First-principles data

| crystal | space group | method | remark | result |
|---|---|---|---|---|
| GaCo7Y4 | #166 | r2SCAN meta-GGA | - | mass density 7.20 g cm⁻³; E_compound − E_competing phases 88 meV atom⁻¹; cohesion energy 4.53 eV/atom; N(EF) 0.76 per eV per atom |
| Nd2ThO4Te | P4/mmm | HSE06 with spin-orbit coupling where it matters, at 300 K | without spin-orbit coupling | electron density-of-states effective mass (HSE06) 6.39 m₀ |